DFT results

According to rev-vdW-DF2, the reaction Mo((CH3)3CN)2(HN(CH3)2)N* → Mo((CH3)3CN)2N* + HN(CH3)2* on Mo/N-terminated β-Mo2N(001) (remark: the program warned about an electronic state) has a dTS(Mo-N), breaking bond of 2.56 angstrom, an imaginary frequency of the transition state (magnitude, rigid slab) of 97 cm-1, a net Bader charge on the adsorbate in the activated complex of -1.44 e and a ZPVE correction to the forward barrier height of -0.03 eV.